At the PBE0-D3(BJ)//ωB97X-D3(BJ) level, gaseous Pd(NH2)(hfac) (name: amido(hexafluoroacetylacetonato)palladium) shows an electronic energy of the triplet relative to the singlet of 0.28 eV.